Computed values

SrAu$_2$Al$_2$ (#139) (element: Au) was studied in PBEsol, harmonic, where its lowest optical phonon at Γ (negative if imaginary) by PBEsol equals 71 cm⁻¹, its highest phonon at Γ without the LO shift by PBEsol equals 280 cm⁻¹, its lowest phonon among the waves that double the cell (negative if imaginary) by PBEsol equals 46 cm⁻¹, its most imaginary phonon (negative, or 0 if there is none) by PBEsol equals 0 cm⁻¹, its top of the phonon spectrum by PBEsol equals 297 cm⁻¹ and its mean phonon frequency by PBEsol equals 150 cm⁻¹. ordered W$_{0.25}$Mo$_{0.75}$C (#187) was studied in DFT (r2SCAN), where its volume equals 10.4 Å³ per atom. ScInOBr$_2$ (#63) was studied in r2SCAN+rVV10, where its calculated Kane energy of the transition across the least direct gap equals 2.00 eV. Within DFT (r2SCAN), MgSc2O4 (Fd-3m) (remark: without LO-TO splitting) is found to have a highest zone-center phonon of 628 cm⁻¹. Rh$_3$Se$_8$ (#148) was studied in DFT (r2SCAN), where its density equals 7.16 g/cm³, its energy above competing phases equals -34 meV/atom, its cohesive energy equals 3.78 eV/atom and its states at Fermi level equals 0.27 per eV per atom. Within hybrid DFT (HSE06), LiTl$_2$YF$_6$ (#225) is found to have a magnetic moment of 0.00 μB per atom. Within DFT (r2SCAN), RbSbTe$_2$ (#166) is found to have a magnetic moment of 0.00 μB per atom. Within DFT (r2SCAN), MgRh (#187) is found to have a magnetic moment of 0.00 μB per atom. NaIrS$_2$ (#166) was studied in r2SCAN+rVV10, where its density equals 6.63 g/cm³, its energy above competing phases equals 14 meV/atom and its cohesive energy equals 4.56 eV/atom. Within DFT (r2SCAN), Cu$_3$Cd$_2$Zn (#166) is found to have a density of 9.07 g/cm³, an energy above competing phases of -2 meV/atom, a cohesive energy of 2.60 eV/atom and a states at Fermi level of 0.33 per eV per atom. Within DFT (r2SCAN), HfSn$_2$O$_4$ (#14) is found to have an electron effective mass of 0.62 electron masses. Within DFT (r2SCAN), Th$_2$Si (#87) is found to have a calculated band gap of 0.00 eV. Within hybrid DFT (HSE06), Ti2N2IBr (Pmm2) is found to have a calculated band gap of 0.63 eV. Li$_2$PbGeO$_4$ (#121) was studied in DFT (r2SCAN), where its static dielectric constant equals 34.6. KBaP (#194) was studied in r2SCAN+rVV10, with polar phonons by Feynman's polaron, where its mass of the electrons' large polaron equals 0.453 mₑ and its mass of the holes' large polaron equals 0.356 mₑ. LiBiTe$_2$ (#8) was studied in hybrid DFT (HSE06), where its calculated band gap equals 0.85 eV. Within DFT (r2SCAN), AuCrSe$_4$ (#10) is found to have an electron effective mass of 0.63 electron masses. cooperite (platinum(II) sulfide) was studied in HSE06, on the structure from r2SCAN, of the electrons alone, at long wavelengths, where its refractive index in HSE06 equals 3.231 and its birefringence in HSE06 equals 0.540. Within hybrid DFT (HSE06), GeF$_2$·H$_2$O (#4) is found to have a calculated least direct gap of 5.66 eV. Y$_4$NiCu$_3$Si$_4$ (#187) (wavelength: 633, thickness: 10) was studied in DFT-PBEsol, where its yellowness b* equals 18, its chroma C* equals 20, its share of sunlight that a flat surface absorbs equals 43 %, its transmittance of daylight through a film 10 nm thick equals 48 %, its width of the hyperbolic range of photon energy equals 0.00 eV and its contrast of the reflectance between polarisations at 633 nm equals 17 points. Bi2O2BrCl3 (Cm) was studied in r2SCAN+rVV10, where its density equals 6.10 g/cm³, its energy above competing phases equals 29 meV/atom and its cohesive energy equals 3.16 eV/atom. Within DFT (r2SCAN), Sc$_3$Ru (#121) is found to have a largest atomic moment of 0.15 μB, a magnetisation of 0.08 T, a size of the spin polarisation at Fermi level of 13 % and a lead of parallel spins over the best other order of 10 meV per magnetic atom. Within DFT (r2SCAN), PbBrCl$_3$ (#12) is found to have a density of 4.35 g/cm³, an energy above competing phases of 22 meV/atom and a cohesive energy of 2.46 eV/atom. Within hybrid DFT (HSE06), BaIn2As2 (P63/mmc) is found to have a magnetic moment of 0.00 μB per atom.